Q: What does SCAN0 give for HgGa4As4S in R3m, rhombohedral?
A: The calculated band gap Eg is 1.85 eV.

Task: estimate the DFT (LDA) result for tantalum monoxide (TaO) in Fm-3m, cubic (on the lattice of TaC) (remark: without LO-TO splitting).
Answer: highest-frequency Γ mode without LO–TO splitting 163 cm-1